crystal, system, method, remark, "shortest interfacial H-La bond, adsorbate H to substrate La [Å]"
SiHMe3 adsorbed on bare hexagonal La2O3(0001), "coverage 0.83 per nm², intact", r2SCAN+rVV10, "at best metastable, as a reacted form is lower in r2SCAN+rVV10", 2.68